Computed values

formula  symmetry  theory  total magnetic moment per atom [Bohr magnetons per atom]
orthorhombic CsCoTi$_2$O$_6$  Immm  r2SCAN+rVV10  0.0
rhombohedral Hf$_2$NCl$_2$  R$\bar{3}$m  r2SCAN+rVV10  0.2